cubic In$_2$O$_3$, pair made of indium-site gallium and an indium vacancy (Ga$_\text{In}$–V$_\text{In}$)
functional: DFT-HSE06
association energy (E$_F$ = E$_v$ + E$_g$/2, isolated defects minus complex): 0.42 eV
association energy (n-type limit, E$_F$ = E$_c$, isolated defects minus complex): 0.01 eV
association energy (neutral pair from neutral constituents, isolated defects minus complex): 0.42 eV

C18H18ClFeN in P-1, neutral H vacancy, site 2i at 0.25 0.16 0.52, H-rich
functional: r2SCAN+rVV10
ΔE$_f$: 1.6 eV